Calculated properties

HfMo2/α-Ga2O3(11-20) by r²SCAN with HSE06 band edges (remark: this method failed its lab check) => n-type Schottky barrier -0.22 eV, p-type Schottky barrier 4.84 eV
paraelectric BaAl2O4(0001) covered by tetragonal Sn(101) by r²SCAN+rVV10 with HSE06 band edges (remark: this method failed a lab check: a barrier's change between two metals on one substrate) => n-type Schottky barrier 1.07 eV, p-type Schottky barrier 4.56 eV
YSi on CdZnTe2(001) by r²SCAN with HSE06 band edges (remark: this method failed a lab check: a barrier's change between two contacts on one III–V crystal; this method failed a lab check: a barrier's change between two nitrides or other such compounds on Si or Ge) => n-type Schottky barrier 0.93 eV, p-type Schottky barrier 0.55 eV
NiSi(100)/Si(111) contact with B dopant atoms on interfacial Si sites, 1.3×10¹⁴ per cm² by r²SCAN (remark: a nearly equal site gives another shift; an idealized interface; this method failed its lab check) => electron Schottky barrier height 0.36 eV, p-type Schottky barrier height 0.41 eV